formula  symmetry  case  theory  theoretical minimum direct band gap [eV]
LiCsGeF<sub>6</sub>  P312  +1.5% isotropic strain within the (0001) plane  r2SCAN  7.204